Si: silicon with 1 C added and 3 Si removed, in charge state −2, structure 21445f by PBEsol → E − E_initial 0.12 eV